Cr3NbHf2N6 [#156], P = 10 GPa / DFT-HSE06 / magnetic moment per atom: 0.62 μB per atom
C14H14N4O6 [#2], P = 1 GPa / r²SCAN+D3(BJ) / theoretical lowest direct bandgap: 2.288 eV
Au4Ag4Ge [I4/mmm] / r²SCAN+SOC / atomic volume: 17.3 Å³ per atom
Pb2ZnWO6 [Fm-3m], on the lattice of Ba2ZnWO6 / DFT-PBEsol / ⟨dNN⟩: 2.138 Å / mean distance between the lead site and the 12 closest atoms: 2.861 Å
Co6Zn3Al2Ga [#65] / DFT-r2SCAN / mass per unit volume: 8.216 g/cc / ⟨dNN⟩: 2.439 Å / cell parameter a: 4.000 Å / b-axis length: 12.00 Å / lattice constant c: 5.671 Å / mean distance between the cobalt site and the 8 closest atoms: 2.452 Å
MgSi2O5 [#63] / DFT (LDA) / theoretical lowest direct bandgap: 4.869 eV
Sc5RhPd4 [#123] / MACE-MPA-0 (machine-learned potential) / lowest optical-branch frequency at the BZ center (negative for an imaginary mode): 47.36 cm-1
USiS [#129] / DFT-PBEsol / compression modulus: 115 GPa
PtAlIn [#129], ε = +2.25% along [100], all other strain components zero / DFT-HSE06 / N(E) within ~0.2 eV of EF: 0.345 states/eV per atom / energy relative to the unstrained structure: 4.236 meV/atom / uniaxial stress σ (positive in tension): 3.224 GPa
Cu2Te [Cmcm] / r²SCAN+rVV10+SOC / theoretical band gap Eg: 0.00 eV [expt.: Cu2Te (phase not stated): optical gap 1.04 eV (optical)]
Co4PdFe [Pmm2] / DFT-PBEsol / N(E) within ~0.2 eV of EF: 0.940 states/eV per atom / spin polarisation near the Fermi level: -69.91 % / maximum atom-resolved spin moment: 2.699 μ_B / element-resolved orbital moment for the most magnetic element: 0.060 μ_B / GH: 94.91 GPa / Young's modulus (Voigt–Reuss–Hill average): 249.0 GPa
Ge3Pb4C5 [#156] / DFT-HSE06 / N(E) within ~0.4 eV of EF: 0.250 states/eV per atom